Computed values

Crystal	Symmetry	Case	Method	Result
YFe₁₀Ge₂	#71	compare: mixture	LDA against the same mixture	ΔE_LDA vs. competing-phase mixture 8 meV/atom
TiCu₃Si₃	#129	-	r2SCAN	heat of formation -0.20 eV atom⁻¹
CuMgMnPtSe₄	#164	-	r2SCAN+rVV10	heat of formation -0.70 eV atom⁻¹
Cs₂AgAu	#225	share: 50	HSE06 with 50% exact exchange	HSE06 band gap with 50% exact exchange 0.33 eV
Mg2(SO4)S	C2/m	-	r2SCAN+rVV10	decomposition energy ΔEd (compound minus competing phases) 92 meV/atom; crystal binding energy relative to isolated atoms 4.65 eV atom⁻¹
K₃(TeO₃)I	#143	-	r2SCAN	shear modulus μ 3 GPa; E 8 GPa
Au2MoS4	I-4	-	r2SCAN+rVV10	mass per unit volume 6.15 g/cm³; decomposition energy ΔEd (compound minus competing phases) 268 meV/atom; crystal binding energy relative to isolated atoms 3.91 eV atom⁻¹
LiAg2F6	Pc	-	HSE06	calculated Eg (direct) 1.83 eV
Hf₃N₂	#139	-	r2SCAN	average volume per atom 13.8 A^3/atom
La₂Tc₃O₉	#74	-	HSE06	average volume per atom 13.0 A^3/atom
Pd₄P	#6	(111) surface plane	r2SCAN	surface formation energy 1.37 J/m²
Be3N2	Ia-3d	-	r2SCAN	bulk modulus B 220 GPa